According to B2GP-PLYP-D3(BJ)//ωB97X-D3(BJ), gaseous SiH3(NC4H8) (name: (pyrrolidino)silane) (remark: not checked against measurements) has a vertical IP of 8.40 eV and an adiabatic ionization energy of 7.74 eV.
According to PBE0-D3(BJ)//ωB97X-D3(BJ), gaseous SnMe3(acac) (name: (acetylacetonato)trimethyltin) (remark: not checked against measurements) has a vertical IP of 8.23 eV, an adiabatic ionization energy of 7.33 eV, an adiabatic electron affinity of 0.29 eV and an anion VDE of 0.70 eV.
At the ωB97M-V//ωB97X-D3(BJ) level, gaseous ZnO (name: zinc monoxide) (remark: not checked against measurements; spin-contaminated; not a one-electron transition, so may not be a spectrum's first strong band; the neutral has a lower form) shows a vertical IP of 8.91 eV.
According to PBE0-D3(BJ)//ωB97X-D3(BJ), gaseous SeMe(iPr) (name: isopropyl(methyl)selenium) has a vertical IP of 8.00 eV.
According to r²SCAN-D4//ωB97X-D3(BJ), gaseous GeCl2(py) (name: dichloro(pyridine)germanium) (remark: not checked against measurements) has a vertical IP of 8.57 eV, an adiabatic ionization energy of 7.90 eV, an EA (vertical) of 0.69 eV, an adiabatic electron affinity of 1.20 eV and an anion VDE of 1.50 eV.
According to r²SCAN-D4//ωB97X-D3(BJ), gaseous InCl(OMe) (name: chloro(methoxo)indium) (remark: not checked against measurements) has a vertical IP of 8.63 eV, an adiabatic ionization energy of 7.89 eV, an EA (vertical) of 2.20 eV, an adiabatic electron affinity of 2.83 eV and an anion VDE of 3.17 eV.
According to ωB97M-V//ωB97X-D3(BJ), gaseous Mo(CO)4(SMe2) (name: tetracarbonyl(dimethyl sulfide)molybdenum) (remark: not checked against measurements) has a vertical IP of 7.35 eV, an EA (vertical) of 0.96 eV, an adiabatic electron affinity of 1.12 eV and an anion VDE of 1.42 eV.
According to ωB97M-V//ωB97X-D3(BJ), gaseous Ru(dmbd) (name: (2,3-dimethylbutadiene)ruthenium) (remark: not checked against measurements) has a vertical IP of 6.19 eV, an adiabatic ionization energy of 6.03 eV, an EA (vertical) of 0.20 eV, an adiabatic electron affinity of 0.25 eV and an anion VDE of 0.22 eV.
According to ωB97M-V//ωB97X-D3(BJ), gaseous HfCl3 (name: hafnium trichloride) (remark: not checked against measurements) has a vertical IP of 8.03 eV, an adiabatic ionization energy of 7.78 eV, an EA (vertical) of 1.30 eV, an adiabatic electron affinity of 1.34 eV and an anion VDE of 1.44 eV.
At the B2GP-PLYP-D3(BJ)//ωB97X-D3(BJ) level, gaseous SbFCl (name: chlorofluoroantimony) (remark: not checked against measurements) shows a vertical IP of 8.50 eV, an adiabatic ionization energy of 8.43 eV and an EA (vertical) of 1.37 eV.
According to PBE0-D3(BJ)//ωB97X-D3(BJ), gaseous RhH(OAc)2 (name: bis(acetato)hydridorhodium) (remark: not checked against measurements) has a vertical IP of 8.98 eV, an adiabatic ionization energy of 8.68 eV, an EA (vertical) of 0.12 eV, an adiabatic electron affinity of 1.54 eV and an anion VDE of 3.29 eV.
According to ωB97M-V//ωB97X-D3(BJ), gaseous Al(O2CH) (name: (formato)aluminium) (remark: not checked against measurements) has a vertical IP of 8.64 eV and an adiabatic ionization energy of 8.36 eV.
At the PBE0-D3(BJ)//ωB97X-D3(BJ) level, gaseous Mo(CO)(PH3) (name: carbonyl(phosphine)molybdenum) (remark: not checked against measurements; a ground state's spin is unsure; the neutral has a lower form) shows a vertical IP of 6.54 eV, an adiabatic ionization energy of 5.89 eV, an EA (vertical) of 0.71 eV and an adiabatic electron affinity including structural rearrangement of the anion of 2.15 eV.
According to ωB97M-V//ωB97X-D3(BJ), gaseous AlF3(NCMe) (name: (acetonitrile)trifluoroaluminium) (remark: not checked against measurements; unsure, as CCSD(T) disagrees) has a vertical IP of 12.93 eV and an adiabatic ionization energy of 12.00 eV.
At the r²SCAN-D4//ωB97X-D3(BJ) level, gaseous CHF2CF2CHF2 (name: 1,1,2,2,3,3-hexafluoropropane) (remark: this method's mean absolute error is over its lab check's limit) shows a vertical IP of 11.67 eV.
According to PBE0-D3(BJ)//ωB97X-D3(BJ), gaseous SCl (name: sulfur monochloride) (remark: not checked against measurements) has a vertical IP of 9.65 eV, an EA (vertical) of 2.22 eV and an anion VDE of 2.49 eV.
According to B2GP-PLYP-D3(BJ)//ωB97X-D3(BJ), gaseous TiCl3(O2CH) (name: trichloro(formato)titanium) (remark: not checked against measurements) has a vertical IP of 11.34 eV, an adiabatic ionization energy (rearranged cation) of 10.70 eV, an EA (vertical) of 2.11 eV, an adiabatic electron affinity of 2.65 eV and an anion VDE of 3.05 eV.
According to ωB97M-V//ωB97X-D3(BJ), gaseous RuH4 (name: ruthenium tetrahydride) (remark: not checked against measurements) has a vertical IP of 8.74 eV, an adiabatic ionization energy (rearranged cation) of 7.77 eV, an EA (vertical) of 0.19 eV and an adiabatic electron affinity of 0.87 eV.
According to B2GP-PLYP-D3(BJ)//ωB97X-D3(BJ), gaseous Si(nPr)(OMe)2 (name: dimethoxo(propyl)silicon) (remark: not checked against measurements) has a vertical IP of 7.07 eV, an adiabatic ionization energy of 5.70 eV, an EA (vertical) of 0.32 eV, an adiabatic electron affinity of 1.08 eV and an anion VDE of 1.84 eV.
At the r²SCAN-D4//ωB97X-D3(BJ) level, gaseous SnH3(NMe2) (name: (dimethylamido)trihydridotin) (remark: not checked against measurements) shows a vertical IP of 7.86 eV and an adiabatic ionization energy of 7.25 eV.
According to r²SCAN-D4//ωB97X-D3(BJ), gaseous GeBr3I (name: tribromoiodogermane) (remark: this method's mean absolute error is over its lab check's limit) has a vertical IP of 9.58 eV.
According to PBE0-D3(BJ)//ωB97X-D3(BJ), gaseous Hf(OEt)2 (name: diethoxohafnium) (remark: not checked against measurements) has a vertical IP of 6.28 eV, an adiabatic ionization energy of 5.91 eV, an adiabatic electron affinity of 0.22 eV and an anion VDE of 0.51 eV.
At the B2GP-PLYP-D3(BJ)//ωB97X-D3(BJ) level, gaseous SiH2(NHMe2) (name: (dimethylamine)dihydridosilicon) (remark: not checked against measurements) shows a vertical IP of 7.24 eV and an adiabatic ionization energy of 6.59 eV.
At the PBE0-D3(BJ)//ωB97X-D3(BJ) level, gaseous InCl2(OCH2CF3) (name: dichloro(2,2,2-trifluoroethoxo)indium) (remark: not checked against measurements) shows a vertical IP of 10.63 eV, an adiabatic ionization energy of 9.74 eV, an EA (vertical) of 0.83 eV, an adiabatic electron affinity of 2.41 eV and an anion VDE of 3.50 eV.